{"compound": "Al1 In1 Na2 Sn4", "space_group": "P2_1", "system": "temperature: 300", "method": "Boltzmann equation in r2SCAN+rVV10", "κl,avg (300 K, phonon BTE, r2SCAN) [W m-1 K-1]": 1.06, "minimum over directions of the lattice thermal conductivity κl at 300 K from r2SCAN Boltzmann transport [W m-1 K-1]": 0.95, "max-to-min anisotropy ratio of the phonon thermal conductivity at 300 K from r²SCAN BTE calculations": 1.24, "mean relative phonon linewidth at 300 K (BTE, r2SCAN) [%]": 3.09, "r2SCAN BTE coherent share of κ_lat at 300 K [%]": 10.86}